Formula  Space group  Theory  Result
CaFeO3  Pnma  r2SCAN, for its lowest face  surface energy 0.98 J/m²; work function 5.82 eV
Mg2VO3  P-3m1, trigonal  r2SCAN, for its lowest face  surface energy 1.21 J/m²; ionisation energy of the face 1.81 eV
ZrIrZn  Cmcm  r2SCAN, for its lowest face  surface energy 1.69 J/m²; work function 3.90 eV
SbTe2  P-3m1, trigonal  r2SCAN+D4, for its lowest face  surface energy 0.16 J/m²; work function 5.17 eV
HfCd  P4/nmm, tetragonal  r2SCAN, for its lowest face  surface energy 1.02 J/m²; work function 3.55 eV
MgHf5N6  C2/m  r2SCAN, for its lowest face  surface energy 1.64 J/m²; work function 1.83 eV
LiRh2Zn3  Cmmm, orthorhombic  r2SCAN, for its lowest face  surface energy 1.24 J/m²; work function 2.67 eV
La3AlC3  P21/c  r2SCAN, for its lowest face  surface energy 0.52 J/m²; ionisation energy of the face 2.16 eV